1. Be13C5N2 in Pnnm, no. 58: r²SCAN shear modulus 205 GPa, Young's modulus 461 GPa
2. AlCa3O in Pm-3m, no. 221: r²SCAN (remark: the magnetic order is undecided) largest atomic moment 0.20 μB, magnetisation 0.05 T, size of the spin polarisation at Fermi level 1 %
3. datolite-type BGdGeO5: r²SCAN (remark: the magnetic order is undecided) net magnetic moment 0.00 μB per atom
4. K3In2AlTe6 in I4/mcm: r²SCAN+rVV10 shear modulus 14 GPa, Young's modulus 36 GPa
5. As4BiO20Sb3 (100) surface in P1, no. 1: r²SCAN+rVV10 semilocal ionisation energy 8.56 eV, semilocal electron affinity 6.39 eV
6. Hg2Hf2Zr2N3 in P-3m1: r²SCAN formation energy -1.35 eV per atom
7. Ba2NiSn3 in P-62m: r²SCAN computed band gap 0.00 eV
8. Ba3TiSnS7 in P63: r²SCAN+rVV10 net magnetic moment 0.00 μB per atom